First-principles data

Compound & Functional & Remark & Activation barrier from the adsorbed reactant [eV] & Energy of the transition state relative to the gas-phase reactant [eV] \\
\hline
CF$_2$O* → CF$_2$* + O* on Ru(0001) & r²SCAN+rVV10//rev-vdW-DF2 & the same calculation in rev-vdW-DF2 missed its lab check & 0.80 & -0.32 \\